First-principles data

According to HSE06@PBE, a neutral Hg antisite on the Cd site (site 2 of 2) in HgCd2S3 in P3m1, no. 156 (24 atoms per supercell) has a calculated widest gap near the Fermi level of 1.186 eV and a calculated gap between filled and empty levels of 1.186 eV.